Calculations on a neutral vacant C site (site 2 of 2) in TiMoC (R3m) (24-atom host supercell, chemical potentials taken from the elemental phases) with hybrid DFT (HSE06) (remark: doubtful: it includes the strain energy of another functional's geometry) yield a formation energy of 1.98 eV.
Calculations on a neutral Cu self-interstitial in CuHg₂GaTe₄ (I4̄) (32-atom host supercell, chemical potentials taken from the elemental phases) with DFT (r2SCAN) (remark: doubtful) yield a formation energy of 1.17 eV.
Calculations on a neutral vacant Pb site in La₂PbSnO₆ (R3) (40-atom host supercell, chemical potentials taken from the elemental phases) with DFT (PBEsol) yield a formation energy of 2.44 eV.
With MACE-MPA-0 (machine-learned potential), we obtain for a neutral P vacancy (site 4 of 6) in InAl2P3 (P3m1) (48-atom cell, from the pure elements) a formation energy of 1.56 eV.
Calculations on a neutral O self-interstitial in Ba₃Ti₂PbO₉ (Amm2) (30-atom host supercell, chemical potentials taken from the elemental phases) with hybrid DFT (HSE06) (remark: doubtful: it includes the strain energy of another functional's geometry) yield a formation energy of 3.18 eV.
Calculations on a neutral vacant P site (5-fold site) in Ca₂Ir₄ZnP₃ (P4̄m2) (30-atom host supercell, chemical potentials taken from the elemental phases) with DFT (r2SCAN) yield a formation energy of 3.06 eV.
Calculations on neutral Pt on the Co site in Fe₃Co₄Pt (I4/mmm) (32-atom host supercell, chemical potentials taken from the elemental phases) with PET-OMat-S (machine-learned potential) yield a formation energy of 0.01 eV.
Calculations on neutral Sc on the In site in Sc₃Pt₄In (R3̄m) (32-atom host supercell, chemical potentials taken from the elemental phases) with PET-MAD-S 1.6 (machine-learned potential) yield a formation energy of -1.11 eV.
Calculations on a neutral Cu-on-Pd antisite (site 1 of 3) in Pd3CuO6 (R3) (40-atom cell, from the pure elements) with DFT (r2SCAN) yield a formation energy of -0.52 eV.
With DFT (PBEsol), we obtain for a neutral O vacancy (site 1 of 2) in Ba3Fe2O5Te (P4/mmm) (33-atom cell, from the pure elements) (remark: not the ground state) a formation energy of 2.60 eV.
Calculations on a neutral vacant In site (next to 4 As) in ordered InP₀.₁₂₅As₀.₇₅Sb₀.₁₂₅ (Fmm2) (32-atom host supercell, chemical potentials taken from the elemental phases) with r²SCAN+D3(BJ)-ATM (remark: doubtful: it includes the strain energy of another functional's geometry) yield a formation energy of 3.79 eV.
Calculations on a neutral B interstitial defect in MgLa₂CBi (P4/mmm) (40-atom host supercell, chemical potentials taken from the elemental phases) with SCAN+rVV10 (remark: doubtful: it includes the strain energy of another functional's geometry) yield a formation energy of 2.22 eV.
With hybrid DFT (HSE06), we obtain for a neutral Zn-on-La antisite (17-fold site) in La3Au3Zn8 (P-1) (28-atom cell, from the pure elements) (remark: doubtful: it includes the strain energy of another functional's geometry) a formation energy of 2.43 eV.
Calculations on a neutral vacant Yb site in LiYbCu₂P₂ (P3̄m1) (24-atom host supercell, chemical potentials taken from the elemental phases) with hybrid DFT (HSE06) (remark: doubtful: it includes the strain energy of another functional's geometry) yield a formation energy of 4.64 eV.
Calculations on a neutral vacant Ni site (site 5 of 5) in MnPt₃Ni₈ (P2/m) (24-atom host supercell, chemical potentials taken from the elemental phases) with hybrid DFT (HSE06) (remark: doubtful: it includes the strain energy of another functional's geometry) yield a formation energy of 1.61 eV.
With SevenNet-0 (machine-learned potential), we obtain for a neutral vacant Sb site (site 4 of 4) in ordered In₀.₈₇₅Al₀.₁₂₅Sb (Amm2) (32-atom host supercell, chemical potentials taken from the elemental phases) a formation energy of 1.79 eV.
Calculations on neutral Pt on the Co site in TiCoPtAl (R3m) (32-atom host supercell, chemical potentials taken from the elemental phases) with SevenNet-l3i5 (machine-learned potential) yield a formation energy of -0.45 eV.
Calculations on neutral Ni on the Fe site (next to 3 Fe, 8 Ni and 1 Pd) in Fe₄PdNi₇ (P1̄) (24-atom host supercell, chemical potentials taken from the elemental phases) with DFT (r2SCAN) yield a formation energy of -0.05 eV.
Calculations on a neutral V vacancy (site 4 of 5) in V11Mo (Immm) (24-atom cell, Mo-rich) with MACE-MPA-0 (machine-learned potential) yield a formation energy of 2.83 eV.
With DFT (LDA), we obtain for a neutral S vacancy (site 2 of 3) in ZrS2 (C2/m) (36-atom cell, S-rich) (remark: doubtful: it includes the strain energy of another functional's geometry) a formation energy of 3.20 eV.
Calculations on a neutral vacant Au site (site 4 of 4) in Au₈Cu₃ (C2/m) (copper-rich, 33 atoms/cell) with r²SCAN+SOC (remark: doubtful: it includes the strain energy of another functional's geometry) yield a formation energy of 0.70 eV.
Calculations on a neutral vacant La site in LaAl₃Si (I4mm) (25-atom host supercell, chemical potentials taken from the elemental phases) with r²SCAN+rVV10 (remark: doubtful: it includes the strain energy of another functional's geometry) yield a formation energy of 3.39 eV.
With PET-OMat-S+D3(BJ) (machine-learned potential), we obtain for neutral Sn on the Zn site (site 1 of 2) in ordered ZnSn₀.₅Si₀.₅N₂ (I4̄) (40-atom host supercell, chemical potentials taken from the elemental phases) a formation energy of 2.73 eV.
Calculations on a neutral Sn-on-Cu antisite in Ag2CuSnTe4 (I-42m) (32-atom cell, from the pure elements) with hybrid DFT (HSE06) (remark: doubtful: it includes the strain energy of another functional's geometry) yield a formation energy of -0.29 eV.